Simulation summary

crystal, symmetry, method, computed smallest direct gap [eV]
Cs2NiAs2, Cmcm, hybrid DFT (HSE06), 1.83